Calculated properties

| Compound | Symmetry | Case | Theory | Remark | Surface energy σ [J/m²] |
|---|---|---|---|---|---|
| (20-1) Sc2Ti2O7 surface | No. 12 | - | r²SCAN | - | 1.10 |
| (001) inverse spinel magnesium orthotitanate surface | No. 74 | - | r²SCAN | - | 1.11 |
| (0001) trigonal GST surface | - | - | r²SCAN+D4 | - | 0.12 |
| BiInSe2 | R-3m | (10-17) surface | r²SCAN+rVV10 | - | 0.38 |
| Nb4V3Mn11 | P-3m1 | (11-20) surface | r²SCAN | - | 2.09 |
| (01-12) Li3Pm2TlSn surface | No. 160 | - | r²SCAN | - | 0.78 |
| Cs3AgO | P63/mmc | (10-11) surface | r²SCAN | - | 0.17 |
| K3AsTeS3 | Pnma | (011) surface | r²SCAN | - | 0.20 |
| (110) TiFeAl2 surface | No. 139 | - | r²SCAN | perhaps lowered by a distortion | 1.88 |
| (110) technetium mononitride surface | No. 221 | - | r²SCAN | - | 1.61 |
| (21-31) Ba6MgF14 surface | No. 148 | - | r²SCAN | - | 0.30 |
| (010) BeCN2 surface | No. 62 | - | r²SCAN | - | 0.06 |
| (221) LiMn2Ga surface | No. 216 | - | r²SCAN | - | 1.41 |
| (201) lithium triborate surface | No. 4 | - | r²SCAN | - | 0.48 |
| (001) W3Se2S12 surface | No. 1 | - | r²SCAN+D4 | - | 0.11 |
| (110) PaNiSn surface | No. 216 | - | r²SCAN | - | 1.51 |
| (11-1) bismuth indate surface | No. 15 | - | r²SCAN | perhaps lowered by a distortion | 0.95 |
| (20-1) Co2Mn3SiO10(OH)2 surface | No. 6 | - | r²SCAN+rVV10 | may be polar | 1.57 |
| (11-26) Ta3O surface | No. 167 | - | r²SCAN | - | 2.16 |
| (10-1) Mn5SiO12 surface | No. 2 | - | r²SCAN+U | - | 1.49 |
| (331) MnCoIrSi surface | No. 216 | - | r²SCAN+rVV10 | - | 2.56 |
| Ti4CN3 | Pm-3m | (100) surface | r²SCAN | - | 1.52 |
| (102) Ba4Mn2TiSnO11 surface | No. 131 | - | r²SCAN | may be polar | 1.02 |
| ZrNb3Fe8 | P-4m2 | (113) surface | r²SCAN | - | 2.68 |